optB88-vdW predicts that CaCdSn2 (space group P4/mmm) has a formation energy of -0.4 eV per atom.